Computed values

- monoclinic CsH4MnO2F4 [C2/c], neutral V_H center (site 2 of 2), 24-atom supercell, referenced to the pure elements: HSE06 (remark: doubtful: it includes the strain energy of another functional's geometry) formation energy E_f 2.41 eV